DFT results

According to PBEsol+U+V (U and V by linear response), 2H-BaCoO3 (P63/mmc) (element: Co) has a largest moment of an atom by PBEsol+U+V of 1.18 μB.